formula; space group; system; method; result
Lu0.208In1.792O3; No. 206; random substitutional alloy; DFT (r2SCAN); "alloy formation energy relative to the end members 8.8 meV/atom; ΔH_mix/[x(1 − x)] 0.236 eV per shared site; ρ_calc 7.30 g/cm3; excess volume relative to Vegard's law 0.1 %"
Cr0.278Ta0.722Si2; No. 180; random substitutional alloy; DFT (r2SCAN); "alloy formation energy relative to the end members 51.6 meV/atom; ΔH_mix/[x(1 − x)] 0.771 eV per shared site; net spin magnetic moment per atom 0.01 Bohr magnetons per atom; ρ_calc 8.10 g/cm3; excess volume relative to Vegard's law 1.3 %"
Si0.381Sn0.619O2; No. 136; random substitutional alloy; DFT (r2SCAN); "alloy formation energy relative to the end members 114.7 meV/atom; ΔH_mix/[x(1 − x)] 1.459 eV per shared site; ρ_calc 6.19 g/cm3; excess volume relative to Vegard's law 0.9 %"
Fe0.25Cr0.75B4; No. 58; random substitutional alloy; DFT (r2SCAN); "alloy formation energy relative to the end members 0.5 meV/atom; ΔH_mix/[x(1 − x)] 0.015 eV per shared site; net spin magnetic moment per atom 0.02 Bohr magnetons per atom; ρ_calc 4.40 g/cm3; excess volume relative to Vegard's law 0.3 %"
Au0.746Cu0.254; No. 225; random substitutional alloy; DFT (r2SCAN); "alloy formation energy relative to the end members -6.2 meV/atom; ΔH_mix/[x(1 − x)] -0.033 eV per shared site; ρ_calc 16.74 g/cm3; excess volume relative to Vegard's law 2.2 %"
Ta0.5Nb1.5Se3; P21/m; random alloy; DFT (r2SCAN); "alloy formation energy relative to the end members -7.3 meV/atom; ΔH_mix/[x(1 − x)] -0.098 eV per shared site; ρ_calc 7.49 g/cm3; excess volume relative to Vegard's law 0.6 %"
Sc0.2Y1.8Si2O7; No. 12; random substitutional alloy; DFT (r2SCAN); "alloy formation energy relative to the end members 2.5 meV/atom; ΔH_mix/[x(1 − x)] 0.152 eV per shared site; ρ_calc 3.96 g/cm3; excess volume relative to Vegard's law -0.1 %"
NiGa0.5Al0.5; No. 221; random substitutional alloy; DFT (r2SCAN); "alloy formation energy relative to the end members -1.9 meV/atom; ΔH_mix/[x(1 − x)] -0.015 eV per shared site; ρ_calc 7.52 g/cm3; excess volume relative to Vegard's law -0.1 %"